Within harmonic transition-state theory on optB88-vdW//rev-vdW-DF2, splitting of chemisorbed SiHCl3 into adsorbed SiCl3 and a hydrogen adatom on Si-terminated WSi2(112) with the tetragonal structure (remark: the same calculation in rev-vdW-DF2 missed its lab check on barriers) is found to have a log10 of the rate constant of the forward reaction in s⁻¹ at 200 °C of 7.1, a log10 of the rate constant of the forward reaction in s⁻¹ at 300 °C of 7.9, a log10 of the rate constant of the forward reaction in s⁻¹ at 400 °C of 8.5, a log10 kb (s⁻¹ per site, unit coverages) at 300 °C of -2.8 and a log10 of the probability of reaction per surface impingement from the gas at 300 °C of -4.0.